Simulation summary

At the HSE06 on r2SCAN geometries level, an O atom (bonded to 2 In and 1 Zn; 3.13 Å from the defect) at an O vacancy holding one H (charge -1; as H on metal; the missing O was bonded to 3 Ga; nearest metals Ga at 1.9 Å, Ga at 2.4 Å, Ga at 2.5 Å, Ga at 2.7 Å and Zn at 3.4 Å) in amorphous InGaZnO4 (cooled at 3 K/ps) (remark: such values missed their lab check; a learned potential made the glass; it may ionize in a larger cell; metals trap two of the electrons, and in HSE06 such forms are almost never as stable as charge +1) shows a C_Q (e²qQ/h) of ¹⁷O of 6.80 MHz.
According to transition-state theory on r2SCAN+rVV10 (no better than guessing on published processes), the initial uptake of tricarbonyl(trimethylenemethane)ruthenium after the inhibitor (dimethylamino)trimethylsilane (100 Pa; a layer with a one-molecule gap in each cell wherever it stays, which leaves SiOCH with none) on bare Ru(0001) versus methylated amorphous SiO2 (a model of SiOCH), with 2.8 Si-CH3 and 1.4 OH per nm² (precursor at 10 Pa) (remark: this method missed its lab check on sticking probabilities; first steps on ideal surfaces, not a film's selectivity; one patch of a glass that a learned potential made; the limits are for a further step that takes 1 s or no time; the slab may have a lower form; this approach missed its lab check on selectivity; uptake on Ru(0001) may be too high; uptake on SiOCH may be too low) has a lower bound on the orders of magnitude by which uptake is faster on Ru(0001) than on SiOCH at 250 °C of 9.7, a lower bound on the orders of magnitude by which uptake is faster on Ru(0001) than on SiOCH at 350 °C of 8.9, a log10(uptake rate on Ru(0001) / uptake rate on SiOCH) at 250 °C, upper limit of 11.1 and a log10(uptake rate on Ru(0001) / uptake rate on SiOCH) at 350 °C, upper limit of 12.2.
According to r2SCAN+rVV10, the etch step CHF3(g) → CHF2 (on 1 Pd) + F (on 3 Pd) (CHF3 breaking its C-F bond) on bare Pd(111) (1.05 nm² cell) (remark: not checked against measurements; r2SCAN+rVV10's magnetism here may be an artefact) has an adsorption energy before reaction (negative if bound) of -0.32 eV and a ΔE_rxn (separated reactants → product) of 0.21 eV.
At the r2SCAN+rVV10 level, the reaction TaCl5 → TaCl4* + Cl* at a full inhibitor layer of aniline (bound by aniline → C6H6N* + ½ H2; 2.6 per nm²), less one molecule per cell, on bare Mo(110) (1.54 nm² cell) shows a length of the reacting Ta–Cl bond in the transition-state structure of 3.76 angstrom, a length of the reacting Ta–Mo bond in the transition-state structure of 3.46 angstrom and a length of the reacting Cl–Mo bond in the transition-state structure of 2.52 angstrom.
At the DFT-r2SCAN level, an In atom (bonded to 5 O; 3.88 Å from the defect) (the lower in coupling of 2 such) at an O vacancy holding one H (charge +1; as H on metal; the missing O was bonded to 1 In, 1 Ga and 2 Zn; nearest metals In at 1.9 Å, Zn at 2.0 Å, Zn at 2.1 Å, Ga at 2.2 Å and Ga at 3.6 Å) in amorphous multicomponent oxide with In, Ga and Zn cations in a mole ratio of 2:1:1 (remark: such values missed their lab check, which had only other elements; a learned potential made the glass) shows a ¹¹⁵In nuclear quadrupole coupling constant (C_Q) of -283 MHz and an EFG asymmetry parameter η of 0.59.
According to r2SCAN + Boltzmann transport with a constant mean free path, SrSn3 (space group R-3m) (r2SCAN-optimized geometry) (remark: this method missed its lab check) has a low-field ordinary Hall constant at 295 K for a field applied along the a direction (positive if hole-like) of 7.51 ×10⁻¹⁰ m³/C, a 295 K low-field ordinary Hall coefficient (B along c, electrons negative, holes positive) of 5.50 ×10⁻¹⁰ m³/C and an ordinary R_H at 295 K (low-field limit, directional average, negative if electron-like) of 6.84 ×10⁻¹⁰ m³/C.
At the DFT-r2SCAN level, a free-standing 1.24 nm thick (100) film of gold (space group Fm-3m) (6 ML, T = 300 K, I ∥ [011], atomic-sphere projection) shows a layer-resolved ballistic conductance fraction (layer 1 from the top) of 16.4 %, a layer-resolved ballistic conductance fraction (layer 2 from the top) of 16.2 % and a layer-resolved ballistic conductance fraction (layer 3 from the top) of 17.4 %.
According to r2SCAN+rVV10//rev-vdW-DF2, Co(CH3C(CH2)CH3)Cl adsorbed on Al/Co-terminated CoAl(110) (remark: the same calculation in rev-vdW-DF2 missed its lab check; the energy of spin polarization is rev-vdW-DF2's; the slab's lower magnetic state isn't used) has an E_f (vs. Co(s), CH4(g), HCl(g), H2(g)) of 2.07 eV.